First-principles data

With r2SCAN, we obtain for Sm4Mg3Co2 (space group P2/m) a maximum atomic-sphere spin moment excluding 4f moments of 1.29 μB.
With r2SCAN shifted to the HSE06 gap, we obtain for AgO4PtRh (space group Imma) an a-axis refractive index at 589 nm of 2.97, a RI at 589 nm (along b) of 3.10 and a n_c(589 nm) of 3.03.
With r2SCAN+U, we obtain for AsBaMoO6 (space group P312) an energy above hull (E_hull) of 54 meV/atom and a density of 5.13 g/cm³.
Calculations on In2La5Sn2 (space group Cmce) with r2SCAN yield an average Bader volume per La atom of 27.3 Å3, an average Bader volume per In atom of 44.3 Å3 and an average Bader volume per Sn atom of 39.8 Å3.
With r2SCAN, we obtain for Co2NiGa8 (space group Cmmm) a reflectance at a wavelength of 450 nm of 49 %, a reflectance at a wavelength of 550 nm of 45 %, a reflectance at a wavelength of 633 nm of 49 % and a reflectance at a wavelength of 650 nm of 50 %.
Calculations on Na3Sr2UO6 (space group C2/m) with r2SCAN+U yield an E_VBM − E_VBM(opposite spin) of 1.41 eV and a conduction band edge splitting ΔE_c between spin channels of 0.23 eV.
Calculations on TiTa3S6 (space group P6322) with r2SCAN yield a shear modulus μ of 75.0 GPa, a Young's modulus of 181 GPa, a Poisson ratio of 0.20, a density of 7.20 g/cm³, a bulk modulus of 101 GPa and a universal anisotropy of 0.13.
With r2SCAN, we obtain for Li2O6TeW (space group P21/c) a density of states effective mass for electrons of 7.2 m₀, a N_c at room temperature of 4.9e+20 per cm³, an energy difference between the first and second conduction bands of 0.00 eV, an effective hole mass of 1.9 m₀, a density of states effective mass of holes of 2.0 m₀ and an effective density of states in the valence band at room temperature of 6.9e+19 per cm³.